Simulation summary

Compound; Symmetry; Theory; Atomic volume [Å3/atom]
C8H16CdCl4N6O2; P-1; r2SCAN+rVV10; 11.0
MnU2O2Se3; No. 139; r²SCAN; 19.3
Bi2CmO4I; No. 123; r²SCAN; 19.1
Zr2FeRh; No. 225; r²SCAN; 17.2
Ni3Si2; Fdd2; r²SCAN; 10.7
Pt2Bi3Sb; No. 4; r2SCAN+rVV10; 24.7
KNa3(SeO3)2; No. 147; r²SCAN; 15.7
CaPdSi2; No. 63; r²SCAN; 18.5
IrZn2Si; No. 194; r²SCAN; 14.7
GdCuSnTe3; No. 63; r2SCAN+rVV10; 28.5
MgMnAu6; No. 12; r²SCAN; 17.1
La3Cu2In7; No. 166; r²SCAN; 24.3